Calculated properties

Ni8Pd (I4/mmm) by r2SCAN => lightness (L*) 88, a* value 1, CIE b* 3, colour coordinate C* (CIELAB) 3
Pt3Cu (Cmmm) by r2SCAN => product of resistivity and electron mean free path along the least favourable axis 7.41 ×10⁻¹⁶ Ω m²
tetragonal Sr₂AgAu₄Ge₃ (P-4m2, no. 115) by r2SCAN => bulk modulus K 80 GPa
Ba2YS3 (C2/m) by r2SCAN+rVV10 => lightness (L*) 29, a* value -6, CIE b* -19, colour coordinate C* (CIELAB) 20
rhombohedral KPuBr₆ (R-3, no. 148) by r2SCAN+rVV10 => splitting between the top valence band and the next same-spin band 0.00 eV
monoclinic Zr₄PS₅ (C2/m, no. 12) by r2SCAN => bare Drude plasma energy 3.28 eV, minimum unscreened ħω_p over polarizations 1.88 eV, first (lowest) plasmon energy 19.58 eV, α_s (opaque sample) 60 %, visible transmittance T_vis at a film thickness of 10 nm 44 %, hyperbolic spectral bandwidth Δ(ħω) 0.44 eV
cubic Ti₂MnIr (Fm-3m, no. 225) by r2SCAN => electronic density of states at the Fermi level N(E_F) 0.20 per eV per atom
lorándite TlAsS₂ by r2SCAN+rVV10 shifted to the HSE06 gap => theoretical onset energy in excess of the band gap E_g 0.21 eV, optical absorption edge at 10 μm⁻¹ (direct transitions only) 2.61 eV, direct-transition absorption coefficient α(589 nm) 0.00 per μm, photovoltaic efficiency limit of a 0.5 μm film from direct optical transitions 13.0 %